DFT results

Task: estimate the DFT-r2SCAN result for Sn4PbMgSe6 (C2/m).
Answer: computed band-gap energy 0.41 eV

Q: What does DFT-HSE06 give for Sr2ZnNSb (P21/m)?
A: The computed band-gap energy is 1.00 eV.